When SrEu2(PO4)2 (R-3m, rhombohedral) is calculated with r²SCAN, the magnetization is 0.99 T. When Y6PdTe5 (C2/m, monoclinic) is calculated with r2SCAN+rVV10, the number of 5p electrons per tellurium atom in filled states is 4.6 and the Te 5p-band center vs. EF (occupied states) is -4.15 eV.